compound; method; remark; log10 of the apparent solubility constant in mol/(m³ Pa^(1/2))
hydrogen at 100 °C in molybdenum with 220 ppm added rhodium; PBE with harmonic solubility and trapping; -; -7.89
H in a dilute Rh–Pd alloy (100 ppm Pd) subjected to +1.5 GPa at 135 °C; PBE with harmonic solubility and trapping; positive pressure is hydrostatic tension; -2.76
H in Pd with 1000 ppm vacancies at 25 °C; PBE with harmonic solubility and trapping; -; 3.21